First-principles data

tetragonal ordered Hf0.5Ti0.5N (P4/mmm) | r2SCAN+rVV10 | magnetic moment: 0.00 μB/atom
K2BaSnTe4 (I-42m) | r²SCAN | shear modulus: 4 GPa | Young's modulus: 11 GPa
ScAsTe (P4/nmm) | r²SCAN | shear modulus: 38 GPa | Young's modulus: 96 GPa
tetragonal Li3Ba2AgBi4 (P-4m2) | r2SCAN+rVV10 | shear modulus: 19 GPa | Young's modulus: 48 GPa
hexagonal Ca3CrS5 (P6_3/mcm) | r2SCAN, for the best-conducting or the mean polarisation (remark: above a zero of ε1 at 1.78 eV that is too damped to count) | energy of the lowest plasmon for the best-conducting or the mean polarisation: 3.63 eV
Mg(SH)I (P63mc) | at 0 K, r2SCAN | largest clamped Pockels coefficient r: 4.09 pm/V | largest clamped n³r: 26.6 pm/V | largest clamped n³r over the permittivity along the field: 5.80 pm/V
tetragonal MgBeSi2P4 (I-4), temperature: 900, bands: hse06, doping: 19 | Boltzmann transport at a constant relaxation time (r2SCAN's bands fitted to HSE06's, with spin-orbit coupling) | Seebeck coefficient with 10¹⁹ holes per cm³ at 900 K from the bands alone: 561 μV/K | conductivity mass with 10¹⁹ holes per cm³ at 900 K: 0.83 mₑ | complexity factor with 10¹⁹ holes per cm³ at 900 K: 5.6 | peak power factor with holes at 900 K for 10 fs: 101.0 μW/(cm K²) | peak power factor with holes at 900 K for 10 fs along the best axis: 106.8 μW/(cm K²) | ratio of the best axis's peak power factor with holes at 900 K to the worst axis's at that doping: 1.1
orthorhombic SrV2O5 (Pmmn) | Boltzmann equation in the hybrid HSE06 (remark: without scattering by spins) | ratio of the best direction's lattice thermal conductivity to the worst's at 300 K by the Boltzmann equation in HSE06: 2.12 | lattice thermal conductivity in its worst direction at 300 K by the Boltzmann equation in HSE06: 4.08 W/(m K) | mean lattice thermal conductivity in HSE06 at 300 K: 6.4 W/(m K)
kagome Fe3Sn2 (R-3m) | r²SCAN | volume: 16.4 Å³/atom
rhombohedral Ba3Pt2 (R-3) | r²SCAN | mean ε2 of the transitions between bands from 800 to 2500 nm: 24.5 | mean absorption of a small sphere in water from 700 to 1350 nm: 10.8 μm² per μm³ | mean absorption of a small sphere in water from 400 to 700 nm: 17.3 μm² per μm³
Bi2ScS4Br (P21/m) | r2SCAN+rVV10 | volume: 26.1 Å³/atom
tetragonal CuAlSiSe4 (I-4) | r2SCAN+rVV10 | magnetic moment: 0.00 μB/atom